Simulation summary

## CuAlP2S6 [R3]
the RPA on parting layers (on PBEsol's orbitals, with r2SCAN+D4's spacing and relaxation) results
exfoliation energy per unit area at the RPA level: 15.9 meV Å⁻²

## GeTe [Pnma]
the RPA on parting layers (on PBEsol's orbitals, with r2SCAN+D4's spacing and relaxation) results
exfoliation energy per unit area at the RPA level: 24.2 meV Å⁻²

## Pb2CdO2I2 [C2/m]
the RPA on parting layers (on PBEsol's orbitals, with r2SCAN+rVV10's spacing and relaxation) results
exfoliation energy per unit area at the RPA level: 19.1 meV Å⁻²

## PbAc2I2 [P-3m1]
the RPA on parting layers (on PBEsol's orbitals, with r2SCAN+rVV10's spacing and relaxation) results
exfoliation energy per unit area at the RPA level: 8.4 meV Å⁻²

## ZnMoTeO6 [P2_12_12]
the RPA on parting layers (on PBEsol's orbitals, with r2SCAN+rVV10's spacing and relaxation) results
exfoliation energy per unit area at the RPA level: 24.3 meV Å⁻²

## Li4OI2 [I4/mmm]
the RPA on parting layers (on PBEsol's orbitals, with r2SCAN+rVV10's spacing and relaxation) results
exfoliation energy per unit area at the RPA level: 11.9 meV Å⁻²

## ZrSnO3 [R-3]
the RPA on parting layers (on PBEsol's orbitals, with r2SCAN+rVV10's spacing and relaxation) results
exfoliation energy per unit area at the RPA level: 10.8 meV Å⁻²

## CdS2O6F2 [R-3]
the RPA on parting layers (on PBEsol's orbitals, with r2SCAN+rVV10's spacing and relaxation) results
exfoliation energy per unit area at the RPA level: 6.9 meV Å⁻²

## Pb3(BO3)2 [R-3]
the RPA on parting layers (on PBEsol's orbitals, with r2SCAN+rVV10's spacing and relaxation) results
exfoliation energy per unit area at the RPA level: 10.1 meV Å⁻²

## ZnSb2F8 [C2/m]
the RPA on parting layers (on PBEsol's orbitals, with r2SCAN+rVV10's spacing and relaxation) results
exfoliation energy per unit area at the RPA level: 17.6 meV Å⁻²

## Bi2Sn2Te5 [P-3m1]
the RPA on parting layers (on PBEsol's orbitals, with r2SCAN+rVV10's spacing and relaxation) results
exfoliation energy per unit area at the RPA level: 16.3 meV Å⁻²

## ZrMo2O8 [C2/m]
the RPA on parting layers (on PBEsol's orbitals, with r2SCAN+D4's spacing and relaxation) results
exfoliation energy per unit area at the RPA level: 23.8 meV Å⁻²

## TlAsO2 [Cc]
the RPA on parting layers (on PBEsol's orbitals, with r2SCAN+rVV10's spacing and relaxation) results
exfoliation energy per unit area at the RPA level: 17.1 meV Å⁻²

## Pb2Bi2Po2S3 [P-3m1]
the RPA on parting layers (on PBEsol's orbitals, with r2SCAN+rVV10's spacing and relaxation) results
exfoliation energy per unit area at the RPA level: 20.4 meV Å⁻²

## Bi2GeTe4 [R-3m]
the RPA on parting layers (on PBEsol's orbitals, with r2SCAN+rVV10's spacing and relaxation) results
exfoliation energy per unit area at the RPA level: 16.5 meV Å⁻²

## Li2SnI6 [P-31m]
the RPA on parting layers (on PBEsol's orbitals, with r2SCAN+rVV10's spacing and relaxation) results
exfoliation energy per unit area at the RPA level: 10.6 meV Å⁻²